AgCoF5 (space group C2/m, monoclinic) by r2SCAN+U → crystal density 4.38 g/cm³, energy above the convex hull of competing phases 8 meV/atom
Ca3Si8P8Cl6 (space group P312, trigonal) by r2SCAN+rVV10 → crystal density 2.20 g/cm³, energy above the convex hull of competing phases 26 meV/atom, cohesive energy per atom 4.35 eV atom⁻¹
CsCl-type thallium(I) bromide (space group Pm-3m, cubic) by r2SCAN+rVV10 → crystal density 7.68 g/cm³, cohesive energy per atom 2.87 eV atom⁻¹; vs expt.: density 7.56 g/cm³ (cubic, 298 K), cohesive energy 111.5 kcal/mol (CsCl type)
VCrGeC (space group P63mc), no spin by r2SCAN → crystal density 6.87 g/cm³, cohesive energy per atom 5.14 eV atom⁻¹, electronic DOS g(EF) 0.814 per eV per atom
Sr2CrOsO6 (space group Fm-3m, cubic) by r2SCAN+rVV10 → crystal density 7.25 g/cm³, energy above the convex hull of competing phases -88 meV/atom, cohesive energy per atom 5.82 eV atom⁻¹
AgScSe2 (space group R-3m) by r2SCAN → crystal density 5.86 g/cm³, energy above the convex hull of competing phases 36 meV/atom, cohesive energy per atom 4.23 eV atom⁻¹; vs expt.: AgScSe2 (orthorhombic, AgErSe2 type, P212121): density 5.33 g/cm³ (X-ray density)
Zr7Ta5Si6 (space group P-4m2) by PBE → crystal density 8.54 g/cm³, cohesive energy per atom 6.88 eV atom⁻¹, electronic DOS g(EF) 0.54 per eV per atom
NaIn2GaF6 (space group Fm-3m) by r2SCAN → crystal density 4.90 g/cm³, energy above the convex hull of competing phases 29 meV/atom, cohesive energy per atom 3.90 eV atom⁻¹
HfPt2Cu (space group I4/mmm, tetragonal) by r2SCAN → crystal density 16.99 g/cm³, energy above the convex hull of competing phases -36 meV/atom, cohesive energy per atom 6.33 eV atom⁻¹, electronic DOS g(EF) 0.35 per eV per atom
Cs2ZrTe3 (space group Cmcm, orthorhombic) by PBE → crystal density 4.37 g/cm³, cohesive energy per atom 3.55 eV atom⁻¹
KMn2F6 (space group Fm-3m, cubic) by PBE → crystal density 3.27 g/cm³, energy above the convex hull of competing phases -8 meV/atom, cohesive energy per atom 4.29 eV atom⁻¹, electronic DOS g(EF) 0.15 per eV per atom
Cu2ZnO4 (space group I4_1/amd, tetragonal) by r2SCAN → crystal density 5.57 g/cm³, energy above the convex hull of competing phases 36 meV/atom, cohesive energy per atom 3.84 eV atom⁻¹
TiWC2 (space group P6_3/mmc, hexagonal) by r2SCAN → crystal density 10.08 g/cm³, cohesive energy per atom 7.35 eV atom⁻¹, electronic DOS g(EF) 0.09 per eV per atom
Ca2Mn2NiAs3 (space group P63/mmc) by r2SCAN → crystal density 4.80 g/cm³, energy above the convex hull of competing phases 15 meV/atom, cohesive energy per atom 3.89 eV atom⁻¹, electronic DOS g(EF) 0.37 per eV per atom
AgHfF6 (space group C2/m, monoclinic) by r2SCAN → crystal density 4.65 g/cm³, cohesive energy per atom 4.78 eV atom⁻¹
Mn3Ni4Cu2Al3 (space group Immm) by PBE → crystal density 6.77 g/cm³, energy above the convex hull of competing phases 59 meV/atom, cohesive energy per atom 4.30 eV atom⁻¹, electronic DOS g(EF) 0.52 per eV per atom